First-principles data

[DFT-r2SCAN] AuInSn (P63mc): lattice parameter along the a axis = 4.523 Å, c-axis length = 8.230 Å, volumetric mass density = 9.806 g/cm^3, mean NN distance = 2.838 Å
[DFT-r2SCAN] tetragonal Pt3Re (I4/mmm, tetragonal): ΔEf = -0.04 eV/atom
[DFT-r2SCAN] hexagonal In2Ni2Te (P-6m2, hexagonal): ΔEf = 0.02 eV/atom
[HISS] tetragonal Au4Cr (I4/m, tetragonal) (remark: not the ground state): calculated energy gap = 0.00 eV
[HSE06+D3] 2H-gallium(II) sulfide (remark: without LO-TO splitting): highest-frequency Γ mode without LO–TO splitting = 370 cm⁻¹; vs observed: highest zone-centre phonon = 360.7 cm⁻¹ (β, 293 K, A1g, Raman-active modes, Raman scattering)
[DFT-PBEsol] monoclinic lead titanate (P2_1/m, monoclinic): static k value = 24.8; vs observed: PbTiO3 (P4mm): static permittivity = 200 (ceramic, approximate)
[MACE-MPA-0 (machine-learned potential)] tetragonal Ag2BaGaGe (I4mm, tetragonal): mean atomic volume = 23.8 Å³ per atom
[DFT-r2SCAN] orthorhombic Ag2Se4SiZn (Pmn2_1, orthorhombic): ΔEf = -0.45 eV/atom
[DFT (LDA)] orthorhombic CdMgSn2Sr (F222, orthorhombic): mean atomic volume = 26.5 Å³ per atom
[DFT-HSE06] orthorhombic CdPd (Pmma, orthorhombic) (remark: doubtful: it includes the strain energy of another functional's geometry): ΔEf = -0.57 eV/atom
[DFT-r2SCAN] orthorhombic Mo2Te8TiW (Pmm2, orthorhombic): average DOS within approximately ±0.4 eV of the Fermi level = 0.440 states/eV per atom
[RPA@r²SCAN] cubic MoTiV2 (Fm-3m, cubic): ΔEf = -0.01 eV/atom
[DFT-HSE06] tetragonal Ag2CaIn (P4/mmm, tetragonal): calculated energy gap = 0.00 eV
[DFT-HSE06] Mg2PdNi (P4/mmm) (remark: doubtful): mean magnitude of the group velocity on the Fermi surface = 7.438 10⁵ m/s
[DFT (LDA)] rhombohedral Co2Ge2Ni (R3m, rhombohedral), uniaxially strained by +1.6% along [11-20]: average DOS within approximately ±0.2 eV of the Fermi level = 0.487 states/eV per atom, strain energy Es = 1.649 meV atom⁻¹, tension-positive uniaxial stress = 2.474 GPa
[DFT-PBEsol] orthorhombic AlMn3V2 (Cmmm, orthorhombic) (remark: doubtful): aggregate compressional wave velocity VP = 7.336 km s⁻¹, vt (polycrystal) = 4.120 km s⁻¹, θD from the mean sound velocity = 601.4 K
[PET-OMat-S (machine-learned potential)] cubic Hf2VW (Fm-3m, cubic): mean atomic volume = 18.6 Å³ per atom
[DFT-PBEsol] monoclinic GeSi5Ta2V (C2, monoclinic): wavenumber of the lowest-lying optical phonon at the Brillouin zone centre (negative if imaginary) = 110.6 cm⁻¹, electron-phonon coupling parameter = 0.392, mean free path of electrons at 300 K = 5.794 nm
[DFT (LDA)] orthorhombic GaHf3In2Ir3Mg3 (Imm2, orthorhombic) (remark: doubtful: it includes the strain energy of another functional's geometry): mixing enthalpy with respect to F-43m MgHfIrIn and F-43m MgHfIrGa = 1.700 meV atom⁻¹
[HISS+SOC] WS2 (P63/mmc), on the lattice of WSe2: calculated energy gap = 0.98 eV; vs observed: unstrained WS2 (P63/mmc): band gap = 1.35 eV (indirect, bulk)
[DFT-PBEsol] rhombohedral Ga5In2P7 (R3m, rhombohedral) (remark: doubtful): static k value = 13.3
[DFT-PBEsol] tetragonal Ba4O10Zr3 (I4/mmm, tetragonal) (remark: without LO-TO splitting): highest-frequency Γ mode without LO–TO splitting = 698 cm⁻¹
[rVV10] monoclinic BiS6Sb3 (Cm, monoclinic), P = 0.5 GPa: relative change in volume ΔV/V0 = -1.777 %
[DFT-PBEsol] trigonal GePb2Sn (P3m1, trigonal), (0001) in-plane biaxial strain of -1.6% (remark: doubtful): strain energy Es = 4.310 meV atom⁻¹
[DFT-PBEsol] CaLaPdZn2 (Imm2): θD from the mean sound velocity = 236.1 K
[DFT-r2SCAN] tetragonal Cu2FeNi (I-4m2, tetragonal) (remark: without LO-TO splitting): highest-frequency Γ mode without LO–TO splitting = 270 cm⁻¹
[DFT (LDA)] hexagonal Ba2Cl6Sr (P-62m, hexagonal): ΔEf = -3.00 eV/atom
[DFT-PBEsol] rhombohedral barium titanate (remark: doubtful: two programs disagree under PBEsol): average linear CTE at 300 K = 6.568 ×10⁻⁶ K⁻¹, CTE ∥ c at 300 K = 4.626 ×10⁻⁶ K⁻¹, average Grüneisen parameter at 300 K = 0.923; vs observed: BaTiO3 (P4mm): linear thermal expansion coefficient = 6.2 10⁻⁶/K (single crystal, along c, 277 to 293 K); BaTiO3 (phase not stated): linear thermal expansion coefficient = 10 10⁻⁶/K (273 to 1273 K, mean linear); BaTiO3 (tetragonal perovskite, P4mm): Grüneisen parameter = 1 (293 K)
[TASK] NaKSeO4 (I-4): electron effective mass = 1.04 m₀
[DFT-HSE06] K2PbSb2 (Ibam): mean atomic volume = 42.3 Å³ per atom
[SCAN+rVV10] BiS2 (P-1), on the lattice of BiSe2: calculated direct band gap = 1.088 eV
[DFT-PBEsol] tetragonal AsGaInSb (P4mm, tetragonal): average DOS within approximately ±0.2 eV of the Fermi level = 0.362 states/eV per atom, mean magnitude of the group velocity on the Fermi surface = 8.315 10⁵ m/s, direction-averaged Drude plasma frequency = 5.704 eV, ωp (basal plane) = 6.760 eV, intraband plasma energy for polarisation parallel to the c axis = 2.496 eV, ρ0λ averaged over transport directions = 14.39 10⁻¹⁶ Ω m²